When the band of the torsion of OH bonded to Si (one mode per cell) at the reacting site before the step Zn-O-H* + HfCl4 → Zn-O-HfCl3* + HCl (earlier: ZnMe2 binds at O-H and loses Me as CH4, then H2O replaces the grafted group's Me with OH, releasing CH4) on SiO<sub>2</sub>(101) (α-cristobalite, 4.9 single silanols/nm²) (slab model with a cell area of 1.6 nm²) is calculated with r²SCAN+rVV10 (remark: such values missed their lab check in r2SCAN+rVV10), the harmonic wavenumber is 962 cm-1.